Simulation summary

With PBEsol on r2SCAN geometries, we obtain for Sn substituting for Ni in amorphous Ni₅₀Ta₅₀ (mean over sites) (remark: not checked against measurements; a learned potential made the glass; only 1 site gave a value; sites were chosen for an easy hop of the host's atom) a vacancy-mediated migration barrier into an adjacent Ni vacancy of 2.97 eV.